Computed values

CuCrS2 (R3m), (11-20) surface, 6.9 Å film
functional: AM05
largest local magnetic moment (spin contribution): 3.086 μB

(010)-oriented Cd$_4$HgSeTe$_4$ surface (Cm), 4.5-Å-thick slab
functional: PET-MAD-S 1.6 (machine-learned potential)
specific surface energy: 0.22 J m-2

GaIn$_3$PSb$_3$ (R3m), V$_{\mathrm{Sb}}^{0}$ (next to 1 Ga and 3 In), 32-atom host supercell, chemical potentials taken from the elemental phases
functional: PBEsol
formation energy: 1.78 eV

orthorhombic CsPbCl3 (Pnma)
functional: r2SCAN+D3(BJ)
theoretical bandgap energy: 3.67 eV

Ca2Pt2GaSn3 (Cm)
functional: optPBE-vdW
remark: doubtful: it includes the strain energy of another functional's geometry
ΔH$_f$: -0.72 eV per atom

Ti2VO4 (Fdd2), (100) surface, 9.5 Å film
functional: PBEsol
work function Φ: 3.96 eV

(010)-oriented Al$_4$TaTi surface (Cmcm), 12.2-Å-thick slab
functional: r2SCAN+SOC
work function Φ: 4.17 eV

Sc2SiGeO7 (Imma)
functional: WC
atomic volume: 9.6 Å³/atom